First-principles data

zinc-blende InAs in F-43m, Al on In's site, neutral; HSE06; d(Al–As) for the 4 closest As atoms 2.50 Å; radial force constant k<sub>r</sub> between Al and each of its 4 nearest As neighbours 4.8 eV/Å²